Computed values

* Si(110), each top Si atom capped by one H, after adsorption of 9.6 H nm⁻², surface area of 1.25 nm² per cell: r2SCAN+rVV10 (remark: a rebuilt layer, which a real surface needn't reach) mean net atomic charge (Bader) before modification, surface Si that gains 1 added H neighbors 0.28 e, post-modification mean Bader charge of surface Si bound to 1 added H 0.97 e, mean Si–Si back-bond length before modification, for back bonds that stay intact, surface Si bonded to 1 of the added H 2.351 Å, mean Si–Si back-bond length after modification, intact back bonds of surface Si bonded to 1 added H 2.342 Å
* initially bare bixbyite In2O3(111), after replacing 0.6 O per nm² by S, surface area of 1.78 nm² per cell: r2SCAN+rVV10 mean net atomic charge (Bader) before modification, surface In that gains 1 added S neighbors 1.90 e, post-modification mean Bader charge of surface In bound to 1 added S 1.80 e, average initial length of the In–O back bonds left unbroken by the modification, for surface In atoms that bond to 1 added S 2.166 Å, avg. In-O back bond length, modified surface, intact bonds, surface In with 1 added S 2.160 Å